DFT results

HSE12s+SOC gives VTaC2 in Pmmn a density of states within about 0.2 eV of the Fermi level of 0.357 states/eV per atom.

r2SCAN+rVV10 gives CoCN2 (cobalt cyanamide) in P63/mmc (-2% (0001) biaxial strain) a density of states within about 0.2 eV of the Fermi level of 0.320 states/eV per atom, an energy relative to the unstrained cell of 6.157 meV/atom and a mean in-plane stress, positive in tension of -5.667 GPa.